Computed values

formula & system & method & remark & result \\
\hline
α-Ga$_{2}$O$_{3}$:Ce (R-3c) with Ce_Ga on 3.12% of Ga sites, 1.3×10²¹ cm⁻³ & periodic charge-neutral doping, pristine r2SCAN lattice constants, SOC not included & TASK on r²SCAN geometries & the same calculation in HSE06 missed its lab check; dopant states pin the Fermi level, so the carrier count is an estimate & height of the Fermi level above the valence band top 5.064 eV \\
P63mc phase of InN incorporating 2.0×10²¹ Sn atoms per cm³ in place of 6.25% of its In atoms & periodic charge-neutral doping, pristine r2SCAN lattice constants, SOC not included & TASK on r²SCAN geometries & the same calculation in HSE06 missed its lab check & height of the Fermi level above the valence band top 2.474 eV; upward shift of the absorption onset energy 2.163 eV; electron optical effective mass 0.525 m0; unscreened Drude plasma energy 2.29 eV \\
Pmc21 MgZnO$_{2}$ doped with 1.3×10^21 cm^-3 Nb on Mg sites (6.25% substitution) & ordered alloy, periodic dopants in charge state q = 0, undoped lattice parameters from r2SCAN, w/o SOC & LAK on r²SCAN geometries & the same calculation in HSE06 missed its lab check & height of the Fermi level above the valence band top 3.922 eV; upward shift of the absorption onset energy 1.075 eV; electron optical effective mass 0.515 m0; unscreened Drude plasma energy 1.88 eV \\
Zn2SnO4 (P4122) with Ta on 12.5% of the Sn sites (1.5×10²¹ cm⁻³) & periodic array of neutral dopants, at the undoped r2SCAN lattice, no spin-orbit coupling & LAK on r²SCAN geometries & the same calculation in HSE06 missed its lab check & height of the Fermi level above the valence band top 3.692 eV; upward shift of the absorption onset energy 1.424 eV; electron optical effective mass 0.511 m0; unscreened Drude plasma energy 2.04 eV \\